| Crystal | Case | Functional | Al–N distance (bond broken in the reaction) [angstrom] | Mayer bond order (MBO) of the Al–N bond cleaved during the reaction | Si–H distance (bond broken in the reaction) [angstrom] | Mayer bond order (MBO) of the Si–H bond cleaved during the reaction | r(Al–H) for the bond made in the reaction [angstrom] | Al-H Mayer bond order (bond formed by the reaction) |
|---|---|---|---|---|---|---|---|---|
| product complex of the gas-phase ligand exchange Al(N(CH3)2)3 + Si2H6 → AlH(N(CH3)2)2 + CH3N(CH3)SiH2SiH3 | S = 0 | ωB97X-D3(BJ) | 2.03 | 0.52 | 3.47 | 0.00 | 1.60 | 1.02 |